[DFT-LDA] anti-CdI2-type dititanium oxide, -2% uniaxial strain along [1-100]: minimum optical phonon frequency ω_min at the Γ point (imaginary modes negative) = 161.6 cm^-1